Crystal & Case & Theory & Remark & Quadrupole coupling C_Q of ¹⁷O [MHz] \\
\hline
low-density a-InGaZnO4 (ρ = 5.53 g/cm³) & O atom (bonded to 1 In, 1 Ga and 1 Zn at 1.83 to 2.18 Å), quenched sample no. 3, free of defects & LAK on r2SCAN geometries & such values missed their lab check; a learned potential made the glass & 4.10 \\